Task: estimate the RPBE on r2SCAN+rVV10 geometries result for tetragonal (P4mm) PbTiO3(001) sandwiched between short-circuited V(001) electrodes (ferroelectric thickness 17 cation layers, TiO2 terminal planes, bcc vanadium contacts strained to match the film, ideally abrupt interfaces, one domain) (remark: the same calculation in HSE06 missed its lab check; the electrode is strained by up to 7.9%; sensitive to the k-mesh; carriers spilled into the film in r2SCAN+rVV10, so barriers and fields reflect a pinned band edge, not the interface).
Answer: electron barrier (interface that the polarization points away from) -0.01 eV, electron barrier (interface that the polarization points toward) -0.31 eV, hole barrier (interface that the polarization points away from) 1.74 eV and hole barrier (interface that the polarization points toward) 2.04 eV

Task: estimate the TASK on r2SCAN+rVV10 geometries result for a ferroelectric Pca2_1 HfO2(001) film sandwiched between Ta-terminated TaN(111) electrodes under short-circuit conditions (abrupt monodomain MFM stack, ferroelectric of 8 cation layers, rs-TaN strained to its lattice, P with respect to cubic fluorite) (remark: the same calculation in HSE06 missed its lab check; an electrode reconstructed).
Answer: electron barrier (interface that the polarization points away from) 1.65 eV, electron barrier (interface that the polarization points toward) 2.38 eV, hole barrier (interface that the polarization points away from) 4.23 eV and hole barrier (interface that the polarization points toward) 3.49 eV

Task: estimate the HSE06 band edges on the r2SCAN+rVV10 line-up result for a shorted capacitor of polar (Pca21) Hf0.5Zr0.5O2 (001) between W(110) electrodes (8 cation planes thick, ordered alloy, bcc W strained to fit the film, abrupt single-domain model, polarization counted from cubic fluorite, with Ti in place of all the outermost cations at its top interface, polarized away from the top interface) (remark: this method missed its lab check).
Answer: electron barrier (interface that the polarization points away from) 2.23 eV, electron barrier (interface that the polarization points toward) 2.40 eV, hole barrier (interface that the polarization points away from) 3.57 eV and hole barrier (interface that the polarization points toward) 3.41 eV

Task: estimate the TASK on r2SCAN+rVV10 geometries result for an MFM capacitor at V = 0 (film: Pca21 Hf0.5Zr0.5O2 (001), both electrodes: Mo (110)) (8 cation planes thick, ordered alloy, bcc Mo strained to fit the film, abrupt single-domain model, polarization counted from cubic fluorite, with 1/6 O removed for each outermost cation at its top interface, polarized toward the top interface) (remark: the same calculation in HSE06 missed its lab check).
Answer: electron barrier (interface that the polarization points away from) 1.97 eV, electron barrier (interface that the polarization points toward) 1.82 eV, hole barrier (interface that the polarization points away from) 3.38 eV and hole barrier (interface that the polarization points toward) 3.52 eV

Task: estimate the LDA on r2SCAN+rVV10 geometries result for a shorted capacitor of wurtzite Al0.67Sc0.33N (0001) on Ti-ended TiN(111) and under Al(111) (8 cation planes thick, ordered alloy with zigzag chains of the rarer cation, rock-salt TiN and fcc Al strained to fit the film, abrupt single-domain model, polarized toward the top interface) (remark: the same calculation in HSE06 missed its lab check; the bottom electrode is strained by up to 5.6%).
Answer: electron barrier (interface that the polarization points away from) 0.44 eV, electron barrier (interface that the polarization points toward) 0.77 eV, hole barrier (interface that the polarization points away from) 2.34 eV and hole barrier (interface that the polarization points toward) 2.01 eV

Task: estimate the TASK on r2SCAN+rVV10 geometries result for the Ir(111)/w-AlN(0001)/Ir(111) capacitor in short circuit (monodomain ferroelectric 8 cation layers thick, fcc Ir constrained to its in-plane lattice, abrupt interfaces) (remark: the same calculation in HSE06 missed its lab check).
Answer: electron barrier (interface that the polarization points away from) 4.12 eV, electron barrier (interface that the polarization points toward) 4.33 eV, hole barrier (interface that the polarization points away from) 1.89 eV and hole barrier (interface that the polarization points toward) 1.68 eV

Task: estimate the spin-polarized r2SCAN+rVV10 on geometries relaxed without spin result for a ferroelectric Pca2_1 HfO2(001) film sandwiched between Nb-terminated NbN(111) electrodes under short-circuit conditions (abrupt monodomain MFM stack, ferroelectric of 8 cation layers, rs-NbN strained to its lattice, P with respect to cubic fluorite) (remark: the same calculation in HSE06 missed its lab check).
Answer: electron barrier (interface that the polarization points away from) 1.39 eV, electron barrier (interface that the polarization points toward) 2.04 eV, hole barrier (interface that the polarization points away from) 3.62 eV and hole barrier (interface that the polarization points toward) 2.97 eV

Task: estimate the PBEsol with a finer k-mesh on r2SCAN+rVV10 geometries result for a wurtzite-type Al0.67Sc0.33N(0001) capacitor with Ti-terminated TiN(111) electrodes at zero bias (8 cation planes thick, ordered alloy with zigzag chains of the rarer cation, rock-salt TiN strained to fit the film, abrupt single-domain model, with 1 N added for each outermost cation at its top interface, polarized toward the top interface) (remark: the same calculation in HSE06 missed its lab check; the electrode is strained by up to 5.6%).
Answer: electron barrier (interface that the polarization points away from) 0.48 eV, electron barrier (interface that the polarization points toward) 1.75 eV, hole barrier (interface that the polarization points away from) 2.42 eV and hole barrier (interface that the polarization points toward) 1.14 eV

Q: What does PBEsol with a finer k-mesh on r2SCAN+rVV10 geometries give for a wurtzite-type Ga0.67Sc0.33N(0001) capacitor with N-terminated TaN(111) electrodes at zero bias (8 cation planes in the film, cation-ordered with zigzag chains of the minority species, lattice mismatch taken up by straining the rock-salt TaN, sharp-interface monodomain model) (remark: the same calculation in HSE06 missed its lab check; the electrode is strained by up to 6.5%; an electrode reconstructed)?
A: The electron barrier (interface that the polarization points away from) is 1.32 eV, the electron barrier (interface that the polarization points toward) is 0.98 eV, the hole barrier (interface that the polarization points away from) is 1.70 eV and the hole barrier (interface that the polarization points toward) is 2.04 eV.

Task: estimate the LDA on r2SCAN+rVV10 geometries result for a shorted capacitor of wurtzite GaN (0001) between W-ended WN(0001) electrodes (8 cation planes thick, NiAs-type WN strained to fit the film, single domain) (remark: the same calculation in HSE06 missed its lab check; an interface reacted; carriers spilled into the film in r2SCAN+rVV10, so barriers and fields reflect a pinned band edge, not the interface; in GaN, electron barriers came out too high and hole barriers too low).
Answer: electron barrier (interface that the polarization points away from) -0.43 eV, electron barrier (interface that the polarization points toward) 0.09 eV, hole barrier (interface that the polarization points away from) 2.38 eV and hole barrier (interface that the polarization points toward) 1.86 eV

Q: What does PBEsol with a finer k-mesh on r2SCAN+rVV10 geometries give for tetragonal (P4mm) BaTiO3(001) sandwiched between short-circuited Pt(001) electrodes (17 cation planes thick, ending in TiO2, fcc Pt strained to fit the film, abrupt single-domain model) (remark: the same calculation in HSE06 missed its lab check; carriers spilled into the film in r2SCAN+rVV10, so barriers and fields reflect a pinned band edge, not the interface)?
A: The electron barrier (interface that the polarization points away from) is 0.24 eV, the electron barrier (interface that the polarization points toward) is -0.21 eV, the hole barrier (interface that the polarization points away from) is 1.57 eV and the hole barrier (interface that the polarization points toward) is 2.02 eV.

Q: What does PBEsol with a finer k-mesh on r2SCAN+rVV10 geometries give for tetragonal (P4mm) PbTiO3(001) sandwiched between short-circuited Pt(001) electrodes (17 cation planes with PbO outermost, ε_biaxial = -1%, Pt in the fcc structure strained to the film's in-plane cell, sharp-interface monodomain model) (remark: the same calculation in HSE06 missed its lab check)?
A: The electron barrier (interface that the polarization points away from) is 1.22 eV, the electron barrier (interface that the polarization points toward) is 0.81 eV, the hole barrier (interface that the polarization points away from) is 0.48 eV and the hole barrier (interface that the polarization points toward) is 0.89 eV.

Q: What does spin-polarized r2SCAN+rVV10 on geometries relaxed without spin give for a ferroelectric Pca2_1 Hf0.5Zr0.5O2(001) film sandwiched between Ti-terminated TiN(111) electrodes under short-circuit conditions (8 cation planes thick, ordered alloy, at +2% biaxial strain, rock-salt TiN strained to fit the film, abrupt single-domain model, polarization counted from cubic fluorite) (remark: the same calculation in HSE06 missed its lab check; a band edge is near the Fermi level in r2SCAN+rVV10, so carriers may spill into the film)?
A: The electron barrier (interface that the polarization points away from) is 0.71 eV, the electron barrier (interface that the polarization points toward) is 0.26 eV, the hole barrier (interface that the polarization points away from) is 3.89 eV and the hole barrier (interface that the polarization points toward) is 4.33 eV.

Task: estimate the LDA on r2SCAN+rVV10 geometries result for a ferroelectric Pca2_1 HfO2(001) film sandwiched between B-terminated ZrB2(0001) electrodes under short-circuit conditions (8-cation-layer monodomain film, abrupt interfaces, AlB2-type ZrB2 electrodes strained to match, cubic fluorite as the polarization reference) (remark: the same calculation in HSE06 missed its lab check).
Answer: electron barrier (interface that the polarization points away from) 2.07 eV, electron barrier (interface that the polarization points toward) 2.73 eV, hole barrier (interface that the polarization points away from) 2.34 eV and hole barrier (interface that the polarization points toward) 1.68 eV

Task: estimate the spin-polarized r2SCAN+rVV10 on geometries relaxed without spin result for tetragonal-phase (P4mm) PbZr0.5Ti0.5O3(001) with NbO2-terminated SrNbO3(001) top and bottom contacts shorted together (17 cation planes thick, ending in PbO, ordered alloy, cubic perovskite SrNbO3 strained to fit the film, abrupt single-domain model) (remark: the same calculation in HSE06 missed its lab check; sensitive to spin; carriers spilled into the film in r2SCAN+rVV10, so barriers and fields reflect a pinned band edge, not the interface).
Answer: electron barrier (interface that the polarization points away from) 0.07 eV, electron barrier (interface that the polarization points toward) -0.28 eV, hole barrier (interface that the polarization points away from) 2.74 eV and hole barrier (interface that the polarization points toward) 3.09 eV

Q: What does HSE06 band edges on the r2SCAN+rVV10 line-up give for a shorted TiC/BaTiO3/TiC ferroelectric capacitor (tetragonal P4mm film, all layers (001)-oriented) (17 cation planes thick, ending in TiO2, rock-salt TiC strained to fit the film, abrupt single-domain model) (remark: this method missed its lab check; the electrode is strained by up to 8.2%; carriers spilled into the film in r2SCAN+rVV10, so barriers and fields reflect a pinned band edge, not the interface)?
A: The electron barrier (interface that the polarization points away from) is 1.02 eV, the electron barrier (interface that the polarization points toward) is 0.25 eV, the hole barrier (interface that the polarization points away from) is 2.29 eV and the hole barrier (interface that the polarization points toward) is 3.06 eV.

Task: estimate the HSE06 band edges on the r2SCAN+rVV10 line-up result for a shorted capacitor of wurtzite Al0.67Sc0.33N (0001) between Ti(0001) electrodes (8 cation planes thick, ordered alloy with zigzag chains of the rarer cation, hcp Ti strained to fit the film, single domain) (remark: this method missed its lab check; an electrode reconstructed; an interface reacted).
Answer: electron barrier (interface that the polarization points away from) 1.19 eV, electron barrier (interface that the polarization points toward) 1.47 eV, hole barrier (interface that the polarization points away from) 2.96 eV and hole barrier (interface that the polarization points toward) 2.69 eV

Task: estimate the TASK on r2SCAN+rVV10 geometries result for a (001)-oriented ferroelectric BaTiO3 film (P4mm) sandwiched between short-circuited iridium-terminated IrAl(001) electrodes (tFE = 17 cation layers, BaO-terminated, IrAl (CsCl type) strained to the FE lattice, sharp interfaces, single domain) (remark: the same calculation in HSE06 missed its lab check; the electrode is strained by up to 6.2%; carriers spilled into the film in r2SCAN+rVV10, so barriers and fields reflect a pinned band edge, not the interface).
Answer: electron barrier (interface that the polarization points away from) -0.32 eV, electron barrier (interface that the polarization points toward) 0.75 eV, hole barrier (interface that the polarization points away from) 2.96 eV and hole barrier (interface that the polarization points toward) 1.89 eV

Task: estimate the r2SCAN+rVV10 result for a shorted capacitor of polar (Pca21) Hf0.5Zr0.5O2 (111) between Ru(0001) electrodes (6 cation planes thick, ordered alloy, hcp Ru strained to fit the film, abrupt single-domain model, polarization counted from cubic fluorite, with Si in place of all the outermost cations at its top interface, polarized away from the top interface) (remark: the same calculation in HSE06 missed its lab check; the film became distorted at an interface).
Answer: electron barrier (interface that the polarization points away from) 1.70 eV, electron barrier (interface that the polarization points toward) 1.98 eV, hole barrier (interface that the polarization points away from) 2.80 eV and hole barrier (interface that the polarization points toward) 2.52 eV

Q: What does PBEsol with a finer k-mesh on r2SCAN+rVV10 geometries give for tetragonal-phase (P4mm) BaTiO3(001) with SrO-terminated SrRuO3(001) top and bottom contacts shorted together (17 cation planes thick, ending in TiO2, cubic perovskite SrRuO3 strained to fit the film, abrupt single-domain model, with Zr in place of all the outermost cations at its top interface, polarized toward the top interface) (remark: the same calculation in HSE06 missed its lab check)?
A: The electron barrier (interface that the polarization points away from) is 0.94 eV, the electron barrier (interface that the polarization points toward) is 0.39 eV, the hole barrier (interface that the polarization points away from) is 0.87 eV and the hole barrier (interface that the polarization points toward) is 1.43 eV.

Task: estimate the self-consistent HSE06 on r2SCAN+rVV10 geometries result for a short-circuited Ru(0001)/wurtzite GaN(0001)/Ru(0001) capacitor (8 cation planes thick, hcp Ru strained to fit the film, abrupt single-domain model) (remark: the same calculation in HSE06 missed its lab check; in GaN, electron barriers came out too high and hole barriers too low; a hybrid is unreliable in the metal).
Answer: electron barrier (interface that the polarization points away from) 1.53 eV, electron barrier (interface that the polarization points toward) 2.05 eV, hole barrier (interface that the polarization points away from) 1.71 eV and hole barrier (interface that the polarization points toward) 1.19 eV

Task: estimate the LDA on r2SCAN+rVV10 geometries result for a ferroelectric Pca2_1 Hf0.5Zr0.5O2(001) film sandwiched between N-terminated NbN(111) electrodes under short-circuit conditions (8 cation layers, ordered alloy, rock-salt NbN strained to match the film, abrupt interfaces, single domain, polarization referenced to cubic fluorite) (remark: the same calculation in HSE06 missed its lab check; an electrode reconstructed).
Answer: electron barrier (interface that the polarization points away from) 1.79 eV, electron barrier (interface that the polarization points toward) 3.05 eV, hole barrier (interface that the polarization points away from) 2.29 eV and hole barrier (interface that the polarization points toward) 1.02 eV

Task: estimate the r2SCAN+rVV10 result for a shorted capacitor of polar (Pca21) Hf0.5Zr0.5O2 (001) between V-ended VN(111) electrodes (8 cation planes thick, ordered alloy, rock-salt VN strained to fit the film, abrupt single-domain model, polarization counted from cubic fluorite) (remark: the same calculation in HSE06 missed its lab check).
Answer: electron barrier (interface that the polarization points away from) 1.26 eV, electron barrier (interface that the polarization points toward) 1.57 eV, hole barrier (interface that the polarization points away from) 3.36 eV and hole barrier (interface that the polarization points toward) 3.04 eV

Q: What does HSE06 band edges on the r2SCAN+rVV10 line-up give for the Ni(001)/Pca2_1-Hf0.5Zr0.5O2(001)/Ni(001) junction in short circuit (8-cation-layer film, cation-ordered, fcc Ni electrodes strained to the film's lattice, monodomain, sharp interfaces, polarization referenced to the cubic fluorite phase) (remark: this method missed its lab check)?
A: The electron barrier (interface that the polarization points away from) is 2.47 eV, the electron barrier (interface that the polarization points toward) is 2.64 eV, the hole barrier (interface that the polarization points away from) is 3.29 eV and the hole barrier (interface that the polarization points toward) is 3.13 eV.

Q: What does spin-polarized r2SCAN+rVV10 on geometries relaxed without spin give for tetragonal (P4mm) BaTiO3(001) sandwiched between short-circuited Cr(001) electrodes (16 cation planes thick, ending in TiO2 below and BaO above, bcc Cr strained to fit the film, single domain, polarized away from the top interface, reached by spontaneous reversal from the opposite polarity) (remark: the same calculation in HSE06 missed its lab check; carriers spilled into the film in r2SCAN+rVV10, so barriers and fields reflect a pinned band edge, not the interface)?
A: The electron barrier (interface that the polarization points away from) is -0.48 eV, the electron barrier (interface that the polarization points toward) is 0.05 eV, the hole barrier (interface that the polarization points away from) is 2.72 eV and the hole barrier (interface that the polarization points toward) is 2.19 eV.

Q: What does LDA on r2SCAN+rVV10 geometries give for a shorted capacitor of polar (Pca21) HfO2 (001) between Co-ended CoSi2(001) electrodes (8 cation planes thick, fluorite-type CoSi2 strained to fit the film, abrupt single-domain model, polarization counted from cubic fluorite) (remark: the same calculation in HSE06 missed its lab check; the electrode is strained by up to 5.6%)?
A: The electron barrier (interface that the polarization points away from) is 1.63 eV, the electron barrier (interface that the polarization points toward) is 2.74 eV, the hole barrier (interface that the polarization points away from) is 2.73 eV and the hole barrier (interface that the polarization points toward) is 1.63 eV.

Q: What does PBEsol on r2SCAN+rVV10 geometries give for the Pt(111)/w-Al0.67Sc0.33N(0001)/Pt(111) capacitor in short circuit (8 cation planes thick, ordered alloy with zigzag chains of the rarer cation, fcc Pt strained to fit the film, abrupt single-domain model, with 1/3 N removed for each outermost cation at its top interface, polarized toward the top interface) (remark: the same calculation in HSE06 missed its lab check; a band edge may be pinned at the Fermi level)?
A: The electron barrier (interface that the polarization points away from) is 1.34 eV, the electron barrier (interface that the polarization points toward) is 0.13 eV, the hole barrier (interface that the polarization points away from) is 1.11 eV and the hole barrier (interface that the polarization points toward) is 2.32 eV.

Q: What does PBEsol on r2SCAN+rVV10 geometries give for a shorted capacitor of monoclinic (P21/c) ZrO2 (001) between Ti-ended TiN(111) electrodes (8 cation planes thick, clamped to the polar phase's lattice, twofold axis a along the polar phase's long axis, rock-salt TiN strained to fit the film, abrupt single-domain model) (remark: the same calculation in HSE06 missed its lab check)?
A: The electron barrier (mean of both interfaces) is 0.32 eV and the hole barrier (mean of both interfaces) is 3.38 eV.

Task: estimate the LDA on r2SCAN+rVV10 geometries result for tetragonal (P4mm) KNbO3(001) sandwiched between short-circuited Pd(001) electrodes (17 cation planes thick, ending in KO, fcc Pd strained to fit the film, abrupt single-domain model) (remark: the same calculation in HSE06 missed its lab check; a band edge may be pinned at the Fermi level).
Answer: electron barrier (interface that the polarization points away from) 1.22 eV, electron barrier (interface that the polarization points toward) 0.54 eV, hole barrier (interface that the polarization points away from) 0.30 eV and hole barrier (interface that the polarization points toward) 0.98 eV

Q: What does TASK on r2SCAN+rVV10 geometries give for a polar orthorhombic Hf0.5Zr0.5O2(001) thin film (space group Pca2_1) with silicon-terminated CoSi2(001) top and bottom electrodes shorted together (8 cation layers thick, ordered alloy, fluorite-type CoSi2 strained to match the film, abrupt interfaces, single domain, polarization referenced to cubic fluorite) (remark: the same calculation in HSE06 missed its lab check; the electrode is strained by up to 5.1%)?
A: The electron barrier (interface that the polarization points away from) is 1.90 eV, the electron barrier (interface that the polarization points toward) is 1.84 eV, the hole barrier (interface that the polarization points away from) is 3.41 eV and the hole barrier (interface that the polarization points toward) is 3.47 eV.

Q: What does r2SCAN+rVV10 give for the Pt(111)/Pca2_1-HfO2(111)/Pt(111) junction in short circuit (6 cation layers, mismatch taken up by straining the fcc Pt, abrupt interfaces, no domain walls, P = 0 taken at cubic fluorite) (remark: the same calculation in HSE06 missed its lab check; an electrode reconstructed)?
A: The electron barrier (interface that the polarization points away from) is 2.68 eV, the electron barrier (interface that the polarization points toward) is 2.80 eV, the hole barrier (interface that the polarization points away from) is 2.28 eV and the hole barrier (interface that the polarization points toward) is 2.16 eV.

Task: estimate the TASK on r2SCAN+rVV10 geometries result for a shorted capacitor of wurtzite Al0.67Sc0.33N (0001) between Al(111) electrodes (8 cation planes thick, ordered alloy with zigzag chains of the rarer cation, fcc Al strained to fit the film, abrupt single-domain model, with 1 N removed and 1 O added for each outermost cation at its top interface, polarized toward the top interface) (remark: the same calculation in HSE06 missed its lab check; an electrode reconstructed; carriers spilled into the film in r2SCAN+rVV10, so barriers and fields reflect a pinned band edge, not the interface).
Answer: electron barrier (interface that the polarization points away from) 1.00 eV, electron barrier (interface that the polarization points toward) -0.40 eV, hole barrier (interface that the polarization points away from) 2.65 eV and hole barrier (interface that the polarization points toward) 4.04 eV